Rb2AsOF5 (space group I4mm); r²SCAN (remark: doubtful); harmonic mean of the directional hole effective masses: 4.003 m_e
MgCdZn2Te4 (space group R3m); r²SCAN; harmonic mean of the directional hole effective masses: 0.306 m_e
Rb<sub>2</sub>TiBr<sub>4</sub>I<sub>2</sub> (space group C2/m, no. 12); PBEsol (remark: doubtful); harmonic mean of the directional hole effective masses: 1.330 m_e
Li<sub>6</sub>VSbO<sub>8</sub> (space group P2, no. 3); HSE06 (remark: doubtful); harmonic mean of the directional hole effective masses: 1.739 m_e
Ga<sub>2</sub>Se<sub>5</sub> (space group C2/m, no. 12); r2SCAN+D4; harmonic mean of the directional hole effective masses: 0.744 m_e
Ga3SiCPN2 (space group Pm); r²SCAN; harmonic mean of the directional hole effective masses: 0.392 m_e; Hill shear modulus: 100.1 GPa; E<sub>VRH</sub>: 247.9 GPa; mixing energy relative to Ga<sub>3</sub>SiCN<sub>3</sub> and Ga<sub>3</sub>SiCP<sub>3</sub> in the Pm structure: 153.0 meV/atom; ν<sub>H</sub>: 0.238; calculated Vickers hardness (empirical relation): 15.12 GPa
Ba<sub>8</sub>Pd<sub>4</sub>TeS<sub>3</sub> (space group C2/m, no. 12); r²SCAN; harmonic mean of the directional hole effective masses: 0.224 m_e; mixing energy relative to Ba<sub>2</sub>PdS and Ba<sub>2</sub>PdTe in the Imma structure: 14.66 meV/atom
Cd<sub>5</sub>SSe<sub>4</sub> (space group I-4, no. 82); vdW-DF2; harmonic mean of the directional hole effective masses: 0.170 m_e